Computed values

[r2SCAN on HSE06 geometries] sapphire (aluminum oxide), Nb dopant on an Al site (Nb_Al), q = +1, S = 1/2, approximately C1 symmetry: total spin population on the Al atoms = 0.02 electrons, total spin population on the Nb atoms = 0.76 electrons, total spin population on the O atoms = 0.22 electrons
[hybrid DFT (HSE06)] aluminum nitride (AlN), Zr–Hf complex (Zr_Al–Hf_Al), 0 charge state, spin-1, near-Cs symmetry (remark: the ground state is unsure): total spin population on the Al atoms = 0.28 electrons, total spin population on the Hf atoms = 0.48 electrons, total spin population on the N atoms = 0.49 electrons, total spin population on the Zr atoms = 0.76 electrons